First-principles data

[r2SCAN] Al2 In1 Ir3 [P4/mmm], neutral iridium vacancy defect (8-fold site), 24 atoms/cell: density of electronic states g(E) within roughly 0.4 eV on either side of the Fermi level = 0.259 states/eV per atom
[HSE06] Ni1 Rh4 [I4/mmm]: density of electronic states g(E) within roughly 0.4 eV on either side of the Fermi level = 0.909 states/eV per atom